Simulation summary

| Compound | Case | Theory | Remark | Result |
|---|---|---|---|---|
| reaction Ru(cod)(CO)3* → Ru(cod)(CO)2* + CO* on Ru(0001) precovered with 10.1 H per nm² | 1.59 nm² cell, cod: 1,5-cyclooctadiene | harmonic transition-state theory on RPBE//rev-vdW-DF2 | the search may have missed a lower arrangement of the layer; may be too fast, as any rise to the separated fragments isn't counted | log10 of the reactive uptake coefficient at 300 °C, excluding site blocking by the layer -2.3 |
| breakdown of HCOOH* into HCO* and OH* on an Mo(321) surface carrying a preadsorbed I layer of 5.4 atoms per nm² | 1.11 nm² cell | harmonic transition-state theory on rev-vdW-DF2 | this method missed its lab check on clean surfaces' barriers; the layer rearranges into a higher form than its reference, and a lower one may exist; any barrier to entering the layer is left out | log10 of the reactive uptake coefficient at 300 °C, excluding site blocking by the layer -3.4 |
| elementary step RhF₆* → RhF₅* + F* on B-covered Rh(111) with 23.8 preadsorbed B atoms per nm² | 1.01 nm² cell | harmonic transition-state theory on r²SCAN+rVV10//rev-vdW-DF2 | the same calculation in rev-vdW-DF2 missed its lab check on clean surfaces' barriers; the layer has a lower arrangement that the search missed; the surface itself rearranges; counts from the reactant's rearranged layer; the slab's lower magnetic state isn't used; may be too fast, as any rise to the separated fragments isn't counted | log10 γ at 300 °C, γ = reaction probability per gas-surface collision 0.0 |
| surface dissociation step O₂(ad) → 2 O(ad) on iridium(111) with a pre-existing chlorine coverage of 7.8 atoms per nm² | 1.03 nm² cell | harmonic transition-state theory on RPBE//rev-vdW-DF2 | the layer rearranges into a higher form than its reference, and a lower one may exist; the search may have missed a lower arrangement of the layer; any barrier to entering the layer is left out | log10 of the reactive uptake coefficient at 300 °C, excluding site blocking by the layer -6.2 |